Calculated properties

| Formula | Symmetry | System | Theory | Cubic forces at classical thermal displacements percent of harmonic | Four phonon percent of heat carrying phonons scattering | Tunnelling percent of conductivity |
|---|---|---|---|---|---|---|
| cubic cesium potassium antimonide | - | at 300 K | r²SCAN+rVV10 | 23 | 20 | 15 |
| NiAs-type AlP | P63/mmc | at 600 K | DFT-r2SCAN | 26 | 15 | 13 |
| Sr2Cu2S3 | C2/m | at 300 K | DFT-r2SCAN | 24 | 14 | 4 |
| RhSbS3 | Pnma | at 300 K | DFT-r2SCAN | 16 | 8 | 3 |